First-principles data

formula & space group & case & theory & result \\
\hline
VZr$_2$Se$_5$S & #8 & - & HSE06+D3(BJ) & calculated band gap 0.00 eV \\
ordered PbSnSe0.5S0.5Te & No. 6 & - & HSE06 & atomic volume 30.4 Å3/atom \\
ScNbV$_2$P$_2$ & #107 & - & r2SCAN & crystallographic density D$_x$ 5.704 g/cm³; average nearest-neighbor distance 2.538 Å; lattice parameter a 3.600 Å; lattice parameter c 13.55 Å; mean distance d$_{avg}$ of the 13 nearest atoms from the Nb site 2.918 Å \\
Zr$_2$HfN & #71 & on the lattice of Zr2TiN & LAK & density of states within about 0.2 eV of the Fermi energy 0.510 states/eV per atom; ⟨v$_F$⟩ 3.937 10⁵ m/s \\